Simulation summary

## one Y atom on unsupported monolayer h-BN with a four-atom pore (one N and its three neighbours missing)
rev-vdW-DF2 on r²SCAN+rVV10 geometries results
remark: the same calculation in r2SCAN+rVV10 missed its lab check
adsorption energy at the most stable site, relative to the isolated atom (positive = bound): 12.03 eV
transition-state energy for penetration relative to the free atom: -12.02 eV
relative energy of the deepest site (zero: adatom on pristine sheet): -11.45 eV
transition-state energy of through-layer migration, adatom on the pristine layer as reference: -11.45 eV

## monoclinic hafnium oxide, C_O-V_O, charge -1, spin 1/2, on the O site with 4 Hf at a mean 2.20 Å and the O site with 3 Hf at a mean 2.08 Å, about C1 symmetry, nucleus: Hf with 6 O at 2.09 to 2.29 Å and 1 C at 2.17 Å, 6.12 Å from the atom with the most spin
DD-PBE0 on HSE06 geometries results
remark: hardly checked against measurements for such a metal; the orbital term is left out, and may be large; the isotropic part lacks core polarization
¹⁷⁷Hf Fermi contact hyperfine interaction: 28.6 MHz
axial part (A∥ − A_iso)/2 of the ¹⁷⁷Hf hyperfine tensor: 1.37 MHz